Computed values

1. triclinic Na₂Ba₂UO₂S₄ (P1̄, no. 2), neutral Baᵢ center, 44-atom simulation cell: DD-r²SCANH computed energy gap between occupied and unoccupied states 2.245 eV, net spin magnetization integrated over the cell 2 Bohr magnetons, max. atomic spin moment ms 1.115 Bohr magnetons